trigonal Cd₂PbSe₂Te (P3m1)
functional: hybrid DFT (HSE06)
me*: 0.20 mₑ

CrC (Fm-3m), -3% biaxial strain in the (001) plane
functional: DFT (r2SCAN)
remark: doubtful
average volume per atom: 9 Å³ per atom

trigonal Ga₂Sb₄N₃P₃ (P3m1), cell parameters taken from Ga₂Al₄N₃P₃
functional: hybrid DFT (HSE06)
theoretical E_gap: 0.0 eV

monoclinic AgCu₂In₅ (Cm), (001) plane strained biaxially by -2.4%, remaining dimensions unchanged
functional: HSE12
theoretical E_gap: 0.0 eV

tetragonal Na₂MgH₄ (I4/mmm)
functional: LDA (VWN)
remark: doubtful
hole eff. mass (directional harmonic avg.): 0.896 mₑ

CoPt2Ni8 (C2/m)
functional: HISS
theoretical E_gap: 0.0 eV

tetragonal HfPd₂Cu (P4/mmm)
functional: LAK
average volume per atom: 16 Å³ per atom

CrAs2 (Pa-3)
functional: rSCAN
remark: doubtful: it includes the strain energy of another functional's geometry
total energy with respect to the C2/m structure: -28.76 meV/atom

2H-NbSe₂
functional: DFT (LDA)
mean density of states in a window of roughly ±0.2 eV centred on EF: 0.963 states/eV per atom

hexagonal SrOs₂O₆ (P6₃/mcm)
functional: DFT (r2SCAN)
remark: doubtful: two programs disagree under PBEsol
E_f: -1.6 eV/atom

trigonal Ir₂CoPdSi₂ (P3m1), (0001) plane strained biaxially by -3%, remaining dimensions unchanged
functional: r2SCAN+rVV10
mean density of states in a window of roughly ±0.4 eV centred on EF: 0.463 states/eV per atom
spin polarization P close to the Fermi level: -22.96 %
largest single-site spin moment (m_max): 1.495 μB
elastic strain energy: 49.53 meV/atom
avg. in-plane stress (+ = tension): -21.95 GPa

PbTaNO2 (Imma)
functional: mBJ
remark: doubtful
me*: 0.44 mₑ

monoclinic CsTiSe₂ (C2/c), (100) biaxial strain, ε = -3%
functional: hybrid DFT (HSE06)
largest Cs–ligand distance in the first coordination shell: 3.951 Å
ε⊥ (normal to the (100) plane): 2.688 %

rhombohedral Hf₂Ni₃Cu₃ (R32)
functional: MACE-MPA-0 (machine-learned potential)
bulk modulus B0: 150 GPa

C4H2N2Se4 (P21/c), at 4.5 GPa
functional: hybrid DFT (HSE06)
theoretical E_gap: 0.0 eV

triclinic C₆H₄ClNO₂ (P1̄), at p = 1.5 GPa
functional: r2SCAN+D3(BJ)
theoretical Eg^dir: 3.623 eV

monoclinic Ag₂AlGaO₄ (P2/m)
functional: hybrid DFT (HSE06)
E_f: -1.6 eV/atom

Bi2Te3 (Fdd2), +2% biaxial strain in the (100) plane, other dimensions held
functional: PET-OMat-S (machine-learned potential)
remark: doubtful: it relaxed to a cell whose proportions differ from the given one's by over 8%
elastic strain energy: 2.734 meV/atom
avg. in-plane stress (+ = tension): 0.527 GPa

orthorhombic V₂Cu (Fmmm)
functional: DFT (PBEsol)
remark: without LO-TO splitting
top zone-centre optical mode: 301 cm^-1

tetragonal PuNTe (P4/nmm)
functional: rVV10
crystallographic density Dx: 10.40 g/cm^3
avg. NN distance rNN: 2.615 Å
lattice constant a: 3.975 Å
lattice parameter c: 7.793 Å
average of the 4 shortest interatomic distances from the Pu site: 2.279 Å

orthorhombic Sn₂SeTe (Pmn2₁)
functional: DFT (r2SCAN)
theoretical Eg^dir: 0.994 eV

tetragonal MgHg₂ZnTe₄ (I4̄), cell parameters taken from CdHg₂ZnTe₄
functional: DFT (r2SCAN)
theoretical Eg^dir: 0.916 eV

zinc-blende BeSe, (111) biaxial strain, ε = -1%
functional: hybrid DFT (HSE06)
me*: 0.33 mₑ

orthorhombic Ba₂SrSn₃O₉ (Cmmm)
functional: SevenNet-l3i5 (machine-learned potential)
minimum optical phonon frequency ω_min at the Γ point (imaginary modes negative): 43.28 cm^-1

tetragonal SrMnZnSb (P4/nmm)
functional: AM05
remark: not the ground state
net magnetization: 0.5 μB per atom

orthorhombic CoPd₂ (Cmcm), moments aligned in the same direction
functional: DFT (PBEsol)
lattice constant a: 3.744 Å
lattice constant b: 11.30 Å
lattice parameter c: 3.797 Å
crystallographic density Dx: 11.23 g/cm^3
avg. NN distance rNN: 2.607 Å

orthorhombic ZrPtSi (Pnma), -1% strain applied along the [001] axis
functional: DFT (PBEsol)
elastic strain energy: 1.527 meV/atom
uniaxial stress (+ tensile, − compressive): -3.066 GPa

monoclinic AgIr₂Cu₂₁ (P2/m)
functional: EV93
mean density of states in a window of roughly ±0.4 eV centred on EF: 0.451 states/eV per atom

orthorhombic Fe₅Pt₄Pd (Pmmm)
functional: EAM (force field)
minimum optical phonon frequency ω_min at the Γ point (imaginary modes negative): 38.28 cm^-1

rhombohedral Mg₂Hg₂S₃Se (R3m)
functional: DFT (r2SCAN)
me*: 0.12 mₑ

Ti5TaRu6 (Cmmm), -3% biaxial strain in the (100) plane
functional: PET-OMat-S (machine-learned potential)
elastic strain energy: 34.55 meV/atom
avg. in-plane stress (+ = tension): -13.07 GPa

CoNiPt2 (P-6m2)
functional: DFT (PBEsol)
remark: doubtful: two programs disagree under PBEsol
E_f: 0.0 eV/atom